First-principles data

With DFT-PBEsol, we obtain for hexagonal indium monophosphide (space group P-6m2, No. 187) a longitudinal speed of sound in a polycrystal of 4.337 km/s, a transverse speed of sound in a polycrystal of 2.121 km/s and an elastic Debye temperature of 256.9 K. When InP (zincblende, F-43m) is measured, the longitudinal speed of sound is 5.13 km/s (300 K), the transverse speed of sound is 3.1 km/s (300 K) and the Debye temperature is 321 K (300 K).